First-principles data

orthorhombic Tb3InS6 (Pnnm) by DFT-HSE06 (remark: 4f levels left out) -> calculated band gap 1.78 eV
orthorhombic Pd3RhTe2 (Ibam) by DFT-HSE06 -> calculated band gap 0.00 eV
monoclinic (I2)(AsF6) (C2/m) by DFT-HSE06 -> calculated band gap 1.19 eV
monoclinic Tc(SeO3)2 (P2_1/c) by DFT-HSE06 -> calculated band gap 3.04 eV
monoclinic RbPb2PuBr8 (P2/m) by DFT-HSE06 -> calculated band gap 3.29 eV
tetragonal HfTi2AuC (P4/mmm) by DFT-r2SCAN -> calculated band gap 0.00 eV
BaMgSiO4 (P63) by DFT-HSE06 -> calculated band gap 5.90 eV
6H-perovskite Ba3LuRu2O9 by DFT-HSE06 -> calculated band gap 1.56 eV